First-principles data

Crystal  Space group  Case  Functional  Strain normal to the (001) plane [%]
In3GaAl2Sb6  P-4m2  -2% biaxial strain in the (001) plane  PBEsol  2.102